Calculations on Ca2PdAuN [P4/mmm] with r2SCAN yield a worst-axis resistivity scaling figure of merit ρ_0 × λ of 48.9 ×10⁻¹⁶ Ω m².
With r2SCAN, we obtain for CaIr₄P₃ [P4/mmm] a worst-axis resistivity scaling figure of merit ρ_0 × λ of 30.3 ×10⁻¹⁶ Ω m².
With r2SCAN+rVV10, we obtain for CoSe2 [P-3m1] a worst-axis resistivity scaling figure of merit ρ_0 × λ of 25.1 ×10⁻¹⁶ Ω m².
Calculations on Sr₂RhSb₂ [C2/m] with r2SCAN+rVV10 yield a worst-axis resistivity scaling figure of merit ρ_0 × λ of 48.1 ×10⁻¹⁶ Ω m².
Calculations on LiPtBi₂ [P3̄m1] with r2SCAN yield a worst-axis resistivity scaling figure of merit ρ_0 × λ of 29.5 ×10⁻¹⁶ Ω m².
With r2SCAN, we obtain for Cr3P2 [Pnma] a worst-axis resistivity scaling figure of merit ρ_0 × λ of 103 ×10⁻¹⁶ Ω m².
Calculations on RhZr₂Te₄ [C2/m] with r2SCAN+rVV10 yield a worst-axis resistivity scaling figure of merit ρ_0 × λ of 32.0 ×10⁻¹⁶ Ω m².
Calculations on Zr2FeAs [P21/m] with r2SCAN yield a worst-axis resistivity scaling figure of merit ρ_0 × λ of 45.7 ×10⁻¹⁶ Ω m².